DFT results

- ScAgCs2I6 [I4/m]: DFT-r2SCAN theoretical electronic band gap 2.36 eV
- V2Ta3AgO13 [P1]: r²SCAN+rVV10 (remark: with most of the surface rearranged) dominant facet family's share of the equilibrium crystal shape (ECS) area 26 %
- CdPt2Ti(010) surface [Pmmn]: DFT-r2SCAN surface energy per unit area 1.33 J m-2
- OsTh2La2Na [P-3m1]: DFT-PBEsol enthalpy of formation 0.07 eV per atom
- AgCaAsS3 [P213]: DFT-r2SCAN G 10 GPa, Young's modulus (Y) 28 GPa
- ordered Hg0.3125Cd0.6875P2 [P1]: r²SCANh enthalpy of formation -0.14 eV per atom
- NiCo3 [Pm-3m]: DFT-r2SCAN maximum local moment m_max 1.99 Bohr magnetons, net magnetization 1.71 T, abs((N_↑ − N_↓)/(N_↑ + N_↓)) at EF 67 %, energy of the lowest non-ferromagnetic order relative to the ferromagnetic state 172 meV per magnetic atom
- TlCd8Ag2La [R-3m]: DFT-r2SCAN mass density 8.90 g/cm³, energy above the convex hull of competing phases 55 meV/atom, cohesive energy (E_coh) 1.84 eV per atom, total density of states (TDOS) at EF 0.34 per eV per atom